Q: What does GGA-PBEsol give for the band of the antisymmetric Mo-F stretch of F bonded to Mo and Ru (mixed with the Ru-F stretch of F bonded to Mo and Ru; skeletal bend at Mo bonded to five F and three Ru; the lower in wavenumber of 2 such; one mode per cell) at the reacting site after the step MoF6 → MoF5* + F* on clean Ru(0001) surface (cell area 1.0 nm²) (remark: the product may have lower forms)?
A: The mean length of the bonds involved in the stretch is 2.101 Å.

Q: What does LAK on r²SCAN geometries give for Si-doped GaAlAs2 (P-4m2, 1.4×10²¹ cm⁻³, 6.25% of As sites substituted) (ordered alloy, periodic dopants in charge state q = 0, undoped lattice parameters from r2SCAN, w/o SOC) (remark: not checked against measurements)?
A: The scattering potential of the dopant for valence band holes (product of cell volume and r.m.s. matrix element, wave vector change 0.78 Å⁻¹, 0.23 eV from the band edge) is 100 eV Å³.

Task: estimate the harmonic transition-state theory on RPBE//rev-vdW-DF2 result for the reaction Al(CH3)2Cl* → Al(CH3)2* + Cl* on Al-terminated γ-TiAl(110) precovered with 7.3 Br per nm² (surface cell area 1.37 nm²) (remark: the surface itself rearranges; the layer has a lower arrangement that the search missed; may include a further rebuilding of the surface; may be too fast, as any rise to the separated fragments isn't counted).
Answer: decadic logarithm of the forward rate coefficient in s⁻¹ at 200 °C 6.1, decadic logarithm of the forward rate coefficient in s⁻¹ at 300 °C 7.2 and decadic logarithm of the forward rate coefficient in s⁻¹ at 400 °C 7.9

Q: What does HSE06 on r²SCAN geometries give for a Ga atom (bonded to 4 O at 1.81 to 1.93 Å) in non-crystalline Ga-Zn oxide of metal composition Ga:Zn = 1:1 (quenched structure 3, no defects) (remark: such values missed their lab check; a learned potential made the glass)?
A: The gallium-71 quadrupolar coupling C_Q is -14.3 MHz.

Task: estimate the PBEsol on HSE06 geometries result for Ca on the Ga site (CaGa) in α-GaN (charge 0, spin 1/2, about Cs symmetry, nucleus: Ca with 4 N at 2.20 to 2.26 Å, part of the defect, 2.26 Å from the atom with the most spin).
Answer: eQV_zz/h for ⁴³Ca -1.65 MHz and net unpaired spin inside the atomic Voronoi polyhedron 0.031 electrons

Task: estimate the RPBE//r²SCAN+rVV10 result for the reaction O-H* + Sn(iPr)(NMe2)3 → O-Sn(iPr)(NMe2)2* + HNMe2 (first ligand exchange) on amorphous InGaZnO4 with 6.9 OH per nm² (1.16 nm² cell) (remark: r2SCAN+rVV10 missed its lab check on barriers; a barrierless path may exist; one patch of a glass that a learned potential made).
Answer: reaction barrier with respect to the adsorbed initial state 0.28 eV, transition-state energy relative to the separated reactants 1.05 eV, Ea,rev (from adsorbed products) 0.67 eV and overall barrier for reaction and desorption, taken as the largest uphill energy difference from any earlier to any later state 1.05 eV

Q: What does GGA-PBEsol give for a Cr-vacancy complex (VTa–CrTa) in body-centered cubic Ta (at the lowest point of the migration energy curve) (remark: this method missed its lab check)?
A: The relaxation volume ΔV_rel is -14.4 Å3.

Task: estimate the RPBE ΔSCF on r²SCAN+rVV10 geometries result for a surface Si atom (bonded to 3 Co, and to N of the adsorbate; 0.1 Å above the adsorbate-free surface's top heavy atom) beside intact adsorbed SiH3(NMe2) on CoSi2(111) (bare, Si-Co-Si termination) (areal coverage of 0.91 per square nanometer) (remark: its lab check passed, but had no case like this; at best metastable, as a reacted form is lower).
Answer: Si 2p3/2 core-level binding energy (CLBE, Fermi-level reference, aligned to one measured peak) 99.49 eV and silicon 2p3/2 core-electron binding energy shift (ΔCEBE) from the same level in the substrate -0.01 eV

Task: estimate the r²SCAN result for an O atom (bonded to 2 Ga and 1 Zn; 3.51 Å from the defect) at interstitial H (charge -1; as H on metal; nearest metals Ga at 1.6 Å, Ga at 3.3 Å, Ga at 3.4 Å, Ga at 3.5 Å and Ga at 3.5 Å) in non-crystalline Ga-Zn oxide of metal composition Ga:Zn = 2:1 (remark: such values missed their lab check; a learned potential made the glass; usually not the lowest form at this charge).
Answer: nuclear quadrupole coupling constant C_Q of ¹⁷O 5.20 MHz and electric-field-gradient (EFG) asymmetry η 0.71

Task: estimate the ωB97M-V/SMD//B3LYP-D4 with 12 explicit outer waters result for the monocation [Cr(NO3)2(H2O)4]⁺ in water solution (octahedral, quartet, ligand bound by 2 O; ligand, in any protonation state: nitrate).
Answer: total IAO charge of the explicit outer hydration shell 0.53 e

Task: estimate the r²SCAN+rVV10 on rev-vdW-DF2 geometries result for an ordered monolayer of the phosphonic acid C6H7O3P (R-PO(OH)2 → RPO3H* + ½ H2, R = phenyl) on bare Re(0001) surface (areal density 5.08 nm⁻², 2-molecule supercell) (remark: not checked against measurements).
Answer: reaction energy per molecule relative to the uncoated surface and gas-phase molecules (negative = favorable) -3.04 eV and substrate workfunction (WF) before SAM deposition 5.16 eV

Q: What does harmonic transition-state theory on RPBE//rev-vdW-DF2 give for the elementary step CHOH* → CH* + OH* on HfN(100) with mixed Hf/N termination?
A: The decadic logarithm of the forward rate coefficient in s⁻¹ at 200 °C is 7.0, the decadic logarithm of the forward rate coefficient in s⁻¹ at 300 °C is 7.9, the decadic logarithm of the forward rate coefficient in s⁻¹ at 400 °C is 8.5 and the log₁₀(k_−1/s⁻¹), reverse step, per site with θ = 1 for each reacting adsorbate, T = 300 °C is -6.2.